r²SCAN run on Th2Al3Si in P6/mmm, hexagonal finished: magnetic moment = 0.00 μB per atom
r2SCANh run on Ga4SiO8 in C2/m, monoclinic finished: formation energy = -2.27 eV per atom
the study of adsorption in HSE06+D4 (starting from r2SCAN's structures) run on Ti3Mo3B4 in Amm2, orthorhombic, (122) surface plane finished: adsorption energy of CO by HSE06+D4 = -3.01 eV
r2SCANh run on Mg7CdAl16Ge8N32 in I-42m finished: computed band gap = 4.44 eV
r2SCAN+rVV10 run on Li4Pd2Sn in P1, triclinic finished: bulk modulus = 56 GPa
r²SCAN run on Tb2Co2Al in Immm, orthorhombic, (112) surface plane finished: work function = 3.57 eV
r2SCAN+rVV10 run on Zr2GeAsTe2 in P-4m2, tetragonal finished: bulk modulus = 49 GPa
r2SCAN+rVV10 run on Mg3Si2Se6 in P-31c, trigonal finished: formation energy = -1.03 eV per atom
r²SCAN run on Y2BiO2 in I4/mmm, tetragonal finished: computed band gap = 0.00 eV; vs lab value: band gap = 0 eV (a metal, no gap)
G₀W₀@r2SCAN, with the vacuum from r2SCAN run on cristobalite-type PON in I2_12_12_1, orthorhombic, (011) surface plane, atoms: as cut finished: ionisation energy by G0W0 = 9.55 eV, electron affinity by G0W0 = 1.49 eV
r²SCAN run on ordered Mg0.75Zn0.25Te in P-43m, cubic, (221) surface plane finished: surface energy = 0.51 J/m²
HSE run on LuTa3O9 in P2_1/m, monoclinic finished: computed band gap = 4.97 eV
an optimally tuned hybrid (PBE-based, with a spin-orbit correction) run on AgZn2AlTe4 in I-42m, tetragonal finished: computed excess of the least direct gap over the band gap, by the optimally tuned hybrid = 0.00 eV
r2SCAN+rVV10 run on LiCdBi in Pnma, no spin finished: formation energy = -0.27 eV per atom
r²SCAN run on RhNb15N16 in Fmm2 finished: formation energy = -1.18 eV per atom
HSE06+D3 run on W7MoS16 in R3m finished: formation energy = -0.92 eV per atom
r2SCAN+rVV10 run on K3GeTe3 in C2/c, monoclinic finished: formation energy = -0.95 eV per atom
r2SCAN+rVV10 run on tetragonal TlInTe2 in I4/mcm, (321) surface finished: surface energy = 0.38 J/m²
r²SCAN run on ErNi2B in Pnma, orthorhombic finished: volume = 12.4 Å³ per atom
GGA-PBEsol run on Ca4GaSn3 in Pmm2, orthorhombic finished: formation energy = -0.66 eV per atom
r²SCAN run on Ti5CuSb3 in P63/mcm, (11-20) surface finished: surface energy = 1.44 J/m²
r²SCAN run on BaSr2Ag in Pnma, orthorhombic finished: shear modulus = 5 GPa, Young's modulus = 14 GPa
r2SCAN+rVV10 run on ZnPbSbAs in Cc, monoclinic finished: formation energy = -0.03 eV per atom
the study of adsorption in HSE06 (starting from r2SCAN's structures) run on Y2Pt3In5 in Cmc2_1, orthorhombic, (010) surface plane (remark: on one of two sides that nearly tie) finished: adsorption energy of CO by HSE06 = -1.215 eV